Simulation summary

We ran r2SCAN+rVV10 on the Zn_4 cluster on Ru(0001) with a 1/4 ML (2×2) O overlayer in hcp hollow sites (most stable flat-lying geometry) (remark: the slab's magnetism may be an artefact) and found that its shortest Zn-Zn distance within the cluster is 2.51 Å, its shortest distance to a surface Ru atom is 2.51 Å, its net Bader charge on the cluster is 1.01 e, its net Hirshfeld spin moment on the cluster is 0.0 μB and its adhesion energy against the free cluster frozen in this shape (positive if bound) is 6.58 eV.